Simulation summary

At the PET-OMat-S (machine-learned potential) level, MnFe3PtNi3 in Imm2 (+1% biaxial strain in the (001) plane) shows an energy relative to the unstrained cell of 0.942 meV/atom and a mean in-plane stress, positive in tension of 1.209 GPa. At the PET-OMAD-S+D3(BJ) (machine-learned potential) level, O1-NiO2 (uniaxially strained by +1.6% along [1-100]) shows an energy relative to the unstrained cell of 2.167 meV/atom and a uniaxial stress, positive in tension of 4.639 GPa.